DFT results

crystal	symmetry	case	theory	remark	result
WC	P-6m2, no. 187	In dissolved, rich limits from the elemental reference phases or the onset of spontaneous vacancy formation, neglecting secondary compound phases	DFT (r2SCAN)	this method missed its lab check; this route is in doubt	activation energy for C-vacancy-mediated diffusion at equilibrium under W-rich conditions, referenced to the most stable site 9.75 eV; Q (V_C mechanism, equilibrium, C-rich, from the most stable site) 11.14 eV
metathesis reaction Ti(CH₃)Cl₃ + BCl₃ → TiCl₄ + BCl₂CH₃ in the gas phase	-	-	ωB97X-D3(BJ)	-	entropy of activation at 298 K and 1 bar (singlet pathway, from separated reactants) -183.2 J/(mol K); zero-point energy correction to the activation enthalpy from separated reactants (singlet pathway) 4.8 kJ/mol
a-InGaZnO₄ terminated by OH at an areal density of 6.9 nm⁻²	-	band of the C-C stretch of CH3 bonded to C (mixed with the rock of CH3 bonded to C; the 2nd highest in wavenumber of 3 such; one mode per cell) at the reacting site before the step O-H* + O-SiH2(NHtBu)* → (O)2SiH2* + tBuNH2 (earlier: SiH2(NHtBu)2 binds at O-H and loses NHtBu as tBuNH2), slab model with a cell area of 1.2 nm²	DFT-PBEsol	not checked against measurements; one small patch, and a learned potential made the glass	IR intensity per cell from the dynamic dipole normal to the surface 2.4 km/mol
In on Al's site near the interface of Al2O3 on As-terminated In0.5Ga0.5As(001)	-	0.2 Å into the amorphous Al2O3 from interface 1, the upper As-terminated (001) face of In0.5Ga0.5As against Al2O3, at a site bonded to 1 As + 4 O	DFT (r2SCAN)	one site in one model; one charge is only metastable; the glass itself may hold the carrier; includes a wider rearrangement of the stack; not converged with the cell's size; the same calculation in HSE06 missed its lab check	(0/-1) charge transition level above the VBM of In₀.₅Ga₀.₅As 0.25 eV; (-1/-2) charge transition level above the VBM of In₀.₅Ga₀.₅As 0.46 eV
selenium-doped AlSb (F-43m) with a dopant concentration of 5.4×10²⁰ atoms/cm³ (3.12% of the antimony replaced)	-	neutral dopants periodically arranged on sites of -43m symmetry, undoped lattice constants from r2SCAN+rVV10	DFT (r2SCAN)	not checked against measurements	average distance from Se to its nearest neighbors 2.610 angstrom; Se off-center displacement 0.00 angstrom; average first-nearest-neighbor (1NN) distance at the host site prior to substitution 2.667 angstrom
(0001) face of β-Si₃N₄ bearing 6.0 NH₂ and 6.0 NH per 100 Å²	-	reaction N-H* + Zr(MeCp)2Me(OMe) → N-Zr(MeCp)2(OMe)* + CH4 (first ligand exchange), computational cell spanning 1.50 nm^2	r²SCAN+rVV10	-	vacuum-aligned highest occupied eigenvalue of the initial slab -4.24 eV; E_LUMO of the slab vs. vacuum (before the step) -0.54 eV; change in the supercell dipole moment along the outward surface normal from the pre-reaction surface to the TS -0.40 e Å; TS partial charge on the reacting H atom (Hirshfeld partitioning) 0.03 e
low-cristobalite SiO₂(101) (single-silanol coverage: 4.9 nm⁻²)	-	band of the Si-O stretch of OH bonded to Si (mixed with the bend of OH bonded to Si; motion of the slab's own bonds; the lower in wavenumber of 2 such; one mode per cell) at the reacting site before the step O-Hf(C5H5)2Cl* + H2O → O-Hf(C5H5)2(OH)* + HCl (earlier: HfCp2Cl2 binds at O-H and loses Cl as HCl), slab model with a cell area of 1.6 nm²	r²SCAN+rVV10	not checked against measurements	IR intensity per cell from the dynamic dipole normal to the surface 48 km/mol
Ir(Me-amd)(CO)2 adsorbed on Ir(111) precovered with 23.6 B per nm²	-	1.61 nm² cell, Me-amd: N,N'-dimethylacetamidinate	rev-vdW-DF2	the surface itself rearranges; the layer rearranges into a higher form than its reference, and a lower one may exist; the search may have missed a lower arrangement of the layer	maximum Ir-C bond length within the adsorbate 2.05 angstrom; maximum C-O bond length within the adsorbate 1.31 angstrom
amorphous GaZnO_x (Ga/Zn = 5/1)	-	O atom (of a hydroxyl; neighbours Ga at 1.85 Å (which has 4 O), Zn at 2.01 Å (5 O); H at 0.966 Å; 0.97 Å from the defect) at interstitial H (charge +1; as a hydroxyl; nearest metals Ga at 2.5 Å, Zn at 2.6 Å, Ga at 2.8 Å, Ga at 3.4 Å and Zn at 3.5 Å), broadening = 1 eV, energy calibrated to expt. ZnO peak	LAK with a full core hole on r²SCAN geometries	such values missed their lab check; a learned potential made the glass; includes a lasting rearrangement of the glass	leading-edge position of the O K-edge XAS at σ_abs = 0.25 Mb 533.76 eV; centroid energy of the O K-edge absorption spectrum between 528 and 548 eV 539.55 eV; energy of the 1st of 4 peaks in the oxygen K-edge X-ray absorption spectrum 535.3 eV; O K-edge NEXAFS peak energy (2nd peak out of 4) 537.1 eV; position of the 3rd of 4 oxygen K-edge X-ray absorption peaks 544.2 eV; O K-edge XAS peak position (4th of 4 peaks) 547.1 eV
ferroelectric orthorhombic HfO₂	-	N–Sc defect pair (NO–ScHf), charge +3, spin 1/2, on the O site with 3 Hf at a mean 2.10 Å, about C1 symmetry, nucleus: N with 2 O at 1.34 to 1.35 Å, 1 Sc at 2.29 Å and 1 Hf at 2.30 Å, part of the defect and with the most spin	PBEsol on HSE06 geometries	the electron may be partly the host's own	¹⁴N isotropic hyperfine coupling constant 17.1 MHz; dipolar hyperfine coupling T of ¹⁴N (A∥ = A_iso + 2T) 29.6 MHz; ¹⁴N nuclear quadrupole coupling constant 4.52 MHz; site spin magnetisation (Voronoi-cell integration) 0.496 electrons
one Sr atom on free-standing monolayer 1T-PtSe2 with one Pt vacancy	-	where it lands from below	r²SCAN+rVV10	this method missed its lab check; the atom pulls one of the sheet's from its place	atom height above the monolayer mid-plane -2.13 angstrom
beta-Ga₂O₃	C2/m, no. 12	Be–Cl defect pair (BeGa–ClO), charge 0, on the Ga site with 4 O at 1.84 to 1.87 Å and the O site with 3 Ga at 1.84 to 1.94 Å, atom: Cl with 1 Be at 2.21 Å, 2 Ga at 2.35 Å and 2 O at 2.86 to 2.87 Å, part of the defect	HSE06 ΔSCF on r²SCAN geometries	such values missed their lab check, which had only other elements	Cl 2p BE shift referenced to the chlorine-on-oxygen defect with charge +1 -0.88 eV
a-In-Sn-Zn-O (In:Sn:Zn = 3:1:2) containing an H_i defect	-	mean of the values at the individual sites	HISS	a learned potential made the glass; leaves out levels buried in the valence band, so may be too shallow	position of the filled H Kohn–Sham state relative to the CBM at charge -1 -2.50 eV
aqueous reaction in which the ClO⁻ anion oxidizes the silicon–germanium bond of the SiGe model cluster SiH₃-GeH₃	-	etchant conc. 1 M, single-step oxidation, 3 added explicit H₂O	B3LYP-D4/C-PCM	this method missed its lab check; only the oxidant's O transfer was searched, and its Cl transfer may be much faster; ωB97M-V's barriers for Ge and SiGe are far above those from measured etch rates	increase in Gibbs energy at 25 °C across the pair of points setting the barrier in ωB97M-V 58.1 kJ/mol
h-BN	P6₃/mmc, no. 194	Si–H defect pair (Si_B–Hᵢ), at the measured lattice, charge +1, spin 1/2, about Cs symmetry, nucleus: B with 3 N at 1.44 to 1.45 Å, 3.19 Å from the atom with the most spin, mean of 2 alike	DD-PBE0 on HSE06 geometries	this charge is never the stable one	isotropic ¹¹B hyperfine coupling constant -1.91 MHz; dipolar hyperfine coupling T of ¹¹B (A∥ = a_iso + 2T) 1.04 MHz; CQ(¹¹B) 3.72 MHz; site spin magnetisation (Voronoi-cell integration) 0.005 electrons
HfC	Fm-3m, no. 225	vacancy-assisted Ga migration, on the Hf sublattice, in a pair with one Hf vacancy	DFT (r2SCAN)	this method missed its lab check; a lower resting form isn't counted; a lower path may be missing	activation energy for diffusion with a frozen-in vacancy concentration 2.98 eV
Mo(110) with no preadsorbed species	-	band of the Si-H stretch of SiH bonded to four Mo (one mode per cell) at the reacting site after the step SiH2* → SiH* + H* (earlier: SiH4 dissociates at its bond to H, then the fragment gives H to the face), slab model with a cell area of 1.1 nm²	r²SCAN+rVV10	the product may have lower forms	average length of the stretching bonds 1.492 angstrom; Cartesian harmonic force constant k coupling the two atoms along their bond 16.3 eV/Å²
the transition state for diffusion of Si into the Al-terminated Al3Ti(110) surface	-	1.4 Si atoms/nm², between its most stable site on the surface and that up to 2.15 Å deep	rev-vdW-DF2	the saddle leads to a state with a displaced host atom	Si local-mode frequency, lower of two normal to the migration path, host frozen 309 1/cm; upper transverse-mode frequency of silicon in the rigid-lattice approximation 345 1/cm
otherwise clean GaAs(001)-β2(2×4)	-	reaction AsH2C(CH3)3(g) + CH3* → AsHC(CH3)3* + CH4(g) (exchange with a surface group; the molecule's H atom bonds to the surface group's C atom, and the rest of the molecule stays on the surface) at a surface Ga atom at the trench's edge, a neighbouring As bears H, 2.55 nm² cell	r²SCAN+rVV10	not checked against measurements	reactant adsorption energy (negative if bound) -1.07 eV; reaction energy from separated reactants to separated products -0.39 eV; reaction energy from separated reactants to adsorbed products, before desorption -0.64 eV; energy needed to release the adsorbed product into the gas phase 0.25 eV
reaction Ni(Me-amd)2(g) + 3 chd(g) → Ni(s) + 3 C6H6(g) + 2 C2H4(g) + 4 HCN(g) + 6 H2(g)	-	Me-amd: N,N'-dimethylacetamidinate, chd: 1,3-cyclohexadiene	optB88-vdW//rev-vdW-DF2	this method missed its lab check, putting depositions too far uphill	ZPE-uncorrected reaction energy (electronic energies only) 6.13 eV; thermodynamic driving force as ΔG of reaction at 200 °C, each gas at 1 bar -2.65 eV; thermodynamic driving force as ΔG of reaction at 300 °C, each gas at 1 bar -4.13 eV; thermodynamic driving force as ΔG of reaction at 400 °C, each gas at 1 bar -5.62 eV
Ti diffusion in bulk Ru	-	-	DFT-PBEsol	the same calculation in r2SCAN missed its lab check	Q (formation + migration) 5.33 eV
Si–Si oxidation reaction between the ClO⁻ anion and the Si(SiH₃)₂F–SiH₃ molecular cluster model of silicon in water	-	reactants plus 3 explicit H2O, etchant conc. 1 M, multistep oxidative route	PBE0-D3(BJ)/SMD//B3LYP-D4	this method missed its lab check	Gibbs free energy of the reactant complex relative to the separated reactants at 25 °C 38.0 kJ/mol; Gibbs free energy of the intermediate (adduct) relative to the separated reactants at 25 °C 10.4 kJ/mol; Gibbs energy of the second transition state relative to the separated reactants (Si-O forms, Si-Si breaks and O-Cl breaks, 25 °C) 30.7 kJ/mol; ΔG(separated reactants → product complex) at 25 °C -457.3 kJ/mol
2H-WSe₂	-	Cl–H defect pair (Cl_Se–Hᵢ), 2H phase, experimental lattice parameters, -1 charge state, Cs symmetry	DFT-PBEsol	-	mean separation of the defect's hydrogen atom from 2 neighbouring tungsten atoms 1.832 angstrom
clean Cu(111) surface after addition of 18.2 S/nm²	-	recoil ejection of S from the surface, primary knock-on atom S in the topmost position, 3 S–Cu bonds to the slab, directed along the normal toward vacuum, 0.66 nm² cell, 0 K	RPBE on r²SCAN geometries	the same calculation in r2SCAN missed its lab check on differences between elements' cohesive energies	vertical dissociation energy for removing a neutral sulfur atom at fixed geometry 3.97 eV
gas-phase protolytic ligand exchange between MoBr₄ and (CH₃)₃CNH₂ forming Mo((CH₃)₃CNH)Br₃ and HBr	-	-	transition-state theory with Eckart tunneling on PBE0-D3(BJ)//ωB97X-D3(BJ)	the same calculation in ωB97M-V missed its lab check on rates	log10 of the high-pressure-limit rate constant (cm³ molecule⁻¹ s⁻¹) at 100 °C -19.0; log10 of the high-pressure-limit rate constant (cm³ molecule⁻¹ s⁻¹) at 200 °C -18.1; log10 of the high-pressure-limit rate constant (cm³ molecule⁻¹ s⁻¹) at 300 °C -17.5; log10 of the high-pressure-limit rate constant (cm³ molecule⁻¹ s⁻¹) at 400 °C -17.1
perovskite SrHfO3 with 1 Bi for Sr and 1 Na for Sr in 8 formula units	-	lowest arrangement found, stress-free, space group P1, pseudocubic axes a ≤ b ≤ c	PBEsol on r²SCAN+rVV10 geometries	not checked against measurements; functionals give different space groups	site-averaged aa component of the Sr Born effective charge tensor 2.49 e; average Born effective charge of Sr along the b axis 2.55 e; avg. Sr Born effective charge (BEC, cc component) 2.54 e; site-averaged aa component of the Bi Born effective charge tensor 4.72 e; average Born effective charge of Bi along the b axis 3.92 e; avg. Bi Born effective charge (BEC, cc component) 4.22 e
Mo/o-Hf₀.₅Zr₀.₅O₂/Mo stack in short circuit ((001)-oriented Pca2_1 film, (110)-oriented metal)	-	8 cation planes thick, ordered alloy, bcc Mo strained to fit the film, single domain, polarization counted from cubic fluorite, with Si in place of all the outermost cations at its top interface, polarized toward the top interface	PBEsol on r²SCAN+rVV10 geometries	not checked against measurements; an interface reacted	normal component of the electric field within the film (negative if directed against the polarisation) -2.8 MV/cm
HfZrO4	Cmmm	Ti on Hf's site	hybrid DFT (HSE06)	less sure for a partly filled d or f shell; the carriers may be the host's own; a charge may not be stable; the host's gap may be too narrow; this method missed its lab check	(2-/1-) level's depth below the conduction band minimum 0.32 eV
amorphous oxide with a metal composition of In:Ga:Zn = 2:3:1	-	O atom (bonded to 1 In, 2 Ga and 1 Zn at 1.90 to 2.47 Å), pristine structure from quench run 8	DFT (r2SCAN)	such values missed their lab check; a learned potential made the glass	¹⁷O C_Q 6.05 MHz; asymmetry ηQ of the quadrupole coupling tensor 0.16
bare RuO2(110)	-	ordered monolayer of the carboxylic acid C7H6O2 (R-COOH → RCOO* + H*, R = phenyl, H* on a surface anion), 2.55 molecules per nm², 1 per cell	rev-vdW-DF2	this kind of calculation missed its lab check; r2SCAN+rVV10's magnetism here may be an artefact; such tilts were far too large; without spin, though the layer may be magnetic	angle between the chain axis and the surface normal 17 degrees
hydroxylated wurtzite ZnO(0001) (5.6 bridging OH/nm²)	-	surface O atom (bonded to H and 2 Zn; accepting an H bond from O; 0.2 Å above the adsorbate-free surface's top heavy atom) beside intact adsorbed ClF3, adsorbed at an areal density of 0.92/nm²	HSE06 ΔSCF on r²SCAN+rVV10 geometries	its lab check passed, but had no case like this; the slab has an unscreened polarization field; partly dissociated, with a bond stretched by over 18%; the slab's own field lowers the top's lines by roughly 0.2 eV against the substrate's; at best metastable, as a reacted form is lower; a bond of the surface opens	O 1s core ionization energy (relative to the vacuum level of the surface with no adsorbate, calibrated using one experimental peak) 534.78 eV; ΔBE(O 1s) vs. the substrate peak 1.67 eV
SiHCl3 adsorbed on Ni-terminated δ-Ni2Si(100) (axes b < a < c) precovered with 22.9 Ni per nm²	-	1.05 nm² cell	rev-vdW-DF2	an adsorbed state may be short-lived; it may split as it lands	sum of net atomic Bader charges over the adsorbate 0.00 e; work-function difference between the surface with and without the adsorbate -0.53 eV; largest harmonic frequency of the adsorbed species 2179 1/cm